First-principles data

Q: What does r²SCAN+rVV10 give for amorphous Bi–Pb–Zn–O (27.2 at.% Bi, 10.4 at.% Pb, 5.6 at.% Zn and 56.8 at.% O) (remark: a learned potential made the glass; the cells have voids)?
A: The ε∞ is 5.09 and the total static dielectric constant is 23.1.

Q: What does r²SCAN+rVV10 give for amorphous Al–Hf–O (33 at.% Al, 5.8 at.% Hf and 61.2 at.% O) (remark: a learned potential made the glass)?
A: The ε∞ is 3.11 and the total static dielectric constant is 10.4.

Q: What does r²SCAN+rVV10 give for amorphous Hf–Ge–O (31 at.% Hf, 2.3 at.% Ge and 66.7 at.% O) (remark: a learned potential made the glass)?
A: The ε∞ is 4.27 and the total static dielectric constant is 19.5.

Q: What does r²SCAN+rVV10 give for amorphous Al–Hf–La–O (25.8 at.% Al, 10.2 at.% Hf, 1.9 at.% La and 62 at.% O) (remark: a learned potential made the glass)?
A: The ε∞ is 3.39 and the total static dielectric constant is 13.1.